DFT results

1. α-cristobalite SiO2(101) with 4.9 OCH3 per nm², Cl atom (bonded to C of the surface) of reacted BCl3 (split into BCl2 (on O) and CH3Cl (with CH3 from the slab, with no bond to the surface)), coverage 0.61 per nm²: HSE06 ΔSCF on r²SCAN+rVV10 geometries (remark: its lab check passed, but had no case like this; other products may be lower) Cl 2p3/2 binding energy (referenced to the vacuum level of the adsorbate-free surface, calibrated to one measured line) 204.66 eV
2. amorphous In2O3, O atom (bonded to 4 In at 2.12 to 2.20 Å), defect-free, quenched sample 5: HSE06 on r²SCAN geometries (remark: such values missed their lab check; a learned potential made the glass) oxygen-17 quadrupolar coupling C_Q -2.41 MHz
3. Ge4SeS3 (P-1), interstitial Ni, an ordered alloy: r²SCAN+rVV10 d$_{NN}$(Ni–S) at q = +1 2.19 Å, d$_{NN}$(Ni–S) at q = 0 2.14 Å, d$_{NN}$(Ni–S) at q = -2 2.15 Å
4. surface reaction Ta(CH$_3$)$_3$Cl$_2$_ad → Ta(CH$_3$)$_3$Cl_ad + Cl_ad on Si-terminated TaSi$_2$(10$\bar{1}$2) in the presence of 6.5 coadsorbed I per nm², surface cell area 1.53 nm²: optB88-vdW//rev-vdW-DF2 (remark: the same calculation in rev-vdW-DF2 missed its lab check on clean surfaces' barriers; the saddle has no imaginary mode on a rigid slab; the surface itself rearranges; the layer rearranges into a higher form than its reference, and a lower one may exist; the search may have missed a lower arrangement of the layer; the saddle is mainly another motion than the bond's breaking) apparent activation barrier, referenced to the gas-phase reactant 1.20 eV
5. bare (101) surface of anatase TiO$_2$, ordered monolayer of the phosphonic acid C7H9O3P (R-PO(OH)2 → RPO3H* + H*, R = benzyl, H* on a surface anion), 3.45 molecules per square nanometre, with 2 in the computational cell: rev-vdW-DF2 (remark: this kind of calculation missed its lab check; such changes were mostly too negative) coating-induced vacuum level shift without band bending -1.09 eV
6. amorphous Ga-Zn mixed oxide with a molar Ga-to-Zn ratio of 1:1, random atom, pristine: HSE06 ΔSCF on r²SCAN geometries (remark: not checked against measurements; a learned potential made the glass) mean shift in O 1s core-electron binding energy (ΔCEBE) across the 5 sites whose first coordination shell is 3 Ga, measured from the O average in the defect-free film 0.24 eV, average O 1s BE shift for the 12 sites with 1 Ga and 2 Zn nearest neighbors (vs. the O mean in the defect-free film) -0.31 eV, average O 1s BE shift for the 12 sites with 1 Ga and 3 Zn nearest neighbors (vs. the O mean in the defect-free film) 0.03 eV, ΔE$_B$(Zn 2p) relative to the Zn average in the defect-free film (mean of 16 sites) 0.13 eV, lowest of 16 site-resolved zinc 2p binding-energy shifts, with the zinc mean in the defect-free film taken as zero -0.53 eV, highest Zn 2p core-level shift among 16 sites, relative to the mean Zn 2p binding energy of the defect-free film 1.11 eV
7. CO adsorbed on bare RuO2(110), coverage 0.85 per nm², intact: rev-vdW-DF2 (remark: the same calculation in r2SCAN+rVV10 missed its lab check) ΔE$_{ads}$ (negative means binding) -1.69 eV
8. amorphous indium gallium zinc oxide with an atomic ratio of In:Ga:Zn = 1:3:6, Zn atom (bonded to 4 O; 3.46 Å from the defect) at an O vacancy (charge 0; the missing O was bonded to 2 Ga and 1 Zn; nearest metals Ga at 1.5 Å, Ga at 1.6 Å, Zn at 2.4 Å, Ga at 3.3 Å and Zn at 3.5 Å): LAK on r²SCAN geometries (remark: such values missed their lab check; a learned potential made the glass) C_Q (e²qQ/h) of ⁶⁷Zn 26.9 MHz
9. Si-terminated (021) surface of C49-TiSi$_2$ containing one Nb-on-Ti point defect at a depth of 1.0 Å, a < c < b axis convention: RPBE on rescaled rev-vdW-DF2 geometries (remark: the same calculation in rev-vdW-DF2 missed its lab check on pure metals; the real surface would probably be partly covered by its own adatoms) Nb_Ti defect formation energy with chemical potentials from solid Nb and solid Ti 0.18 eV, segregation energy relative to the equivalent site 4.5 Å below the surface (negative if this site is favored) -0.05 eV
10. bilayer of ZrSSe (Se-Zr-S from the bottom) on ZrS$_2$ in AbC BaC stacking, site letters run upward, cations lowercase and anions uppercase, layers constrained to equal in-plane lattice constants: optB86b-vdW (remark: not checked against measurements) valence band edge referenced to the upper vacuum level -5.909 eV, E$_{CBM}$ − E$_{vac}$ (top side) -5.476 eV
11. the aqueous oxidation of the Cd-Se bond of Cd(OH)(H2O)2-SeH (a cluster model of CdSe) by Br2, 3 further explicit waters, etchant at 1 mol/L, multistep oxidation: r²SCAN-D4/SMD//B3LYP-D4 (remark: this method missed its lab check; the change with temperature is unreliable; rough, as its top isn't a saddle; the metal has fewer neighbors than in many solids, so may react far more easily than its film; the metal may hold too few waters; ωB97M-V's barriers on metals are below measured ones) decadic logarithm of the Eyring–Polanyi rate per bond in s⁻¹ at 80 °C with etchant at 1 mol dm⁻³ 9.3
12. the gas-phase oxidative addition Rh(Me-amd)(CO)2 + Cl2 → Rh(Me-amd)Cl2(CO)2, Me-amd: N,N'-dimethylacetamidinate: ωB97X-D3(BJ) (remark: a species has a lower, rearranged form; the path may end in a higher isomer of the product) entropy change of the reaction at 298 K and 1 bar -158.9 J/(mol K), ΣZPE(products) − ΣZPE(reactants) 6.0 kJ/mol
13. H-decorated O vacancy close to the interface of SiO$_2$ on Si(001), in the amorphous SiO$_2$, 1.1 Å away from interface 1: r2SCAN (remark: one site in one model; one charge is only metastable; the passivant doesn't stay bonded at the defect; the same calculation in HSE06 missed its lab check) defect level (+3/+1) above E$_V$ of silicon -1.60 eV
14. adsorbed rhenium cluster of 2 atoms on clean monoclinic HfO$_2$($\bar{1}$11), lowest-energy isomer identified, without surface reaction: HSE06+D3(BJ)//r²SCAN+rVV10 (remark: the same calculation in r2SCAN+rVV10 missed its lab check; rests on an intact structure that is metastable against reacting with the surface) binding energy per atom relative to isolated adatoms (positive = bound) 1.46 eV, E_(N−1) + E$_1$ − E$_N$ (adsorbed clusters and isolated adatom) 2.91 eV, average energy per atom needed to remove all atoms of the cluster from the surface to vacuum as free atoms 3.20 eV
15. N1 Nb1 (P$\bar{6}$m2), dissolved Au, chemical potentials bounded by the elemental phases or spontaneous vacancy formation, competing compounds not considered: RPBE on r²SCAN geometries (remark: the same calculation in r2SCAN missed its lab check) equilibrium activation energy for diffusion by the Nb vacancy mechanism, relative to its most stable site (Nb-rich limit) 5.22 eV, N-rich equilibrium activation enthalpy of diffusion via V_Nb, with its most stable site as the zero of energy 3.31 eV
16. Ru1 Si1 (Pm$\bar{3}$m), (110)[001] shear with a fixed superimposed hydrostatic pressure of 8 GPa, other stresses relaxed to their hydrostatic values, stress and strain in excess of the hydrostatic preload: PBEsol (remark: past the first instability in r2SCAN) τ$_{true}$(γ = 14%) 14.7 GPa, τ$_{true}$(γ = 17.5%) 17.3 GPa, τ$_{true}$(γ = 21%) 18.9 GPa, τ$_{true}$(γ = 24.5%) 19.7 GPa, τ$_{true}$(γ = 28%) 20.0 GPa, τ$_{true}$(γ = 31.5%) 20.0 GPa
17. interstitial O near the interface of amorphous Al2O3 on amorphous InGaZn4O7, 0.1 Å into the amorphous Al2O3 from interface 1, bonded to 2 O at charge +2, bonded to 2 Al + 3 Zn at charge -2: TASK (remark: one site in one model; the glass itself may hold the carrier; includes a wider rearrangement of the stack; the defect moves or rebonds away from this site; not converged with the cell's size; the same calculation in HSE06 missed its lab check) defect level (0/-2) above E$_V$ of a-InGaZn$_4$O$_7$ 0.20 eV
18. HfO$_2$:(Si,Ti) in the polar Pca2₁ phase, on 6.25% and 6.25% of cation sites respectively, fully relaxed at zero stress, one Hf$_{28}$Si$_2$Ti$_2$O$_{64}$ special quasirandom structure, uniform switching path that exchanges the polar and spacer layers: LDA (remark: not checked against measurements; the polar phase is strongly distorted) end-point energy difference of the switching path (final minus initial) at fixed dopant arrangement -0.7 meV per formula unit, spontaneous polarisation along c, taken as half the switched charge 37.9 μC/cm2
19. a shorted capacitor of polar (Pca21) Hf0.5Zr0.5O2 (111) between Rh(111) electrodes, 6 cation planes thick, ordered alloy, fcc Rh strained to fit the film, abrupt single-domain model, polarization counted from cubic fluorite, with 1/2 O removed and 1/2 F added for each outermost cation at its top interface, polarized toward the top interface, at the interface that the polarization points away from: r²SCAN+rVV10 (remark: not checked against measurements) areal density of O(film)–Rh(electrode) contacts 11.0 per nm², shortest contact distance between film O and electrode Rh atoms 1.98 Å, mean interfacial bond length between film O and electrode Rh 2.19 Å, areal density of Zr(film)–Rh(electrode) contacts 17.7 per nm², shortest contact distance between film Zr and electrode Rh atoms 2.91 Å, mean interfacial bond length between film Zr and electrode Rh 3.44 Å
20. Si$_{0.5}$Ge$_{0.5}$(100) with OH and H coadsorbed at the Si and Ge sites, respectively, of every dimer, on alternate sides of the row, surface Ge atom (bonded to H, Si and Ge, and to Mo of the adsorbate; 1.4 Å below the adsorbate-free surface's top heavy atom) beside reacted MoF6 (split into F5Mo (on Ge) and F (on Si)), at a coverage of 0.82/nm²: r²SCAN ΔSCF on r²SCAN+rVV10 geometries (remark: its lab check passed, but had no case like this; one random arrangement of the alloy; a 3p hole stands in for the 3d one; other products may be lower) initial-state term of ΔE$_B$(Ge 3d5/2) relative to the substrate line 0.11 eV
21. initially bare GaN(10-10), after adsorbing 3.0 HBr per nm², 0.99 nm² cell: r²SCAN+rVV10 Q$_{Bader}$ (mean) of added Br bound to 1 Ga -0.57 e, average Br–Ga distance for added Br with 1 bonded Ga neighbours 2.322 Å
22. amorphous indium gallium zinc oxide with an atomic ratio of In:Ga:Zn = 1:2:1, Zn atom (bonded to 4 O; 3.18 Å from the defect) at an O vacancy holding one H (charge -1; as H on metal; the missing O was bonded to 1 In, 1 Ga and 1 Zn; nearest metals In at 1.6 Å, Zn at 1.9 Å, Ga at 2.1 Å, Ga at 3.1 Å and Ga at 3.3 Å): HSE06 on r²SCAN geometries (remark: such values missed their lab check; a learned potential made the glass; it may ionize in a larger cell; metals trap two of the electrons, and in HSE06 such forms are almost never as stable as charge +1; includes a lasting rearrangement of the glass) C_Q (e²qQ/h) of ⁶⁷Zn 51.4 MHz
23. reaction AlCl* → Al* + Cl* on Al/Rh-terminated RhAl(110) precovered with 4.9 AlCl per nm², surface cell area 1.01 nm²: harmonic transition-state theory on rev-vdW-DF2 (remark: this method missed its lab check on clean surfaces' barriers; an adsorbed state may be short-lived; the barrier may be too high, as the path starts above the reactants' lowest state) log10 of the reverse rate coefficient in s⁻¹ per surface site at 300 °C, for unit coverages of the reacting species 8.0
24. bare (110) surface of RuAl, ordered monolayer of the phosphonic acid C11H25O4P (R-PO(OH)2 → RPO3H* + ½ H2, R = 11-hydroxyundecyl), 3.19 molecules per square nanometre, with 2 in the computational cell: r²SCAN+rVV10 on rev-vdW-DF2 geometries (remark: not checked against measurements; r2SCAN+rVV10's magnetism here may be an artefact) per-molecule reaction energy ΔE$_r$ (from the uncoated surface and gaseous reactant, ΔE$_r$ < 0 favorable) -3.01 eV, bare-substrate work function 4.82 eV